Computed values

- Ba2AlS4 (space group P-1): r2SCAN+rVV10 electron density-of-states effective mass 2.5 m₀, N$_c$ at 300 K 1e+20 cm⁻³, energy separation to the next conduction band 0.00 eV, hole effective mass 1.8 m₀, valence band DOS mass 3.6 m₀, valence-band effective DOS at 300 K 1.7e+20 cm⁻³
- Pb4SnF10 (space group R-3m): r²SCAN electron density-of-states effective mass 2.3 m₀, N$_c$ at 300 K 8.7e+19 cm⁻³, energy separation to the next conduction band 0.16 eV, hole effective mass 3.6 m₀, valence band DOS mass 5.4 m₀, valence-band effective DOS at 300 K 3.1e+20 cm⁻³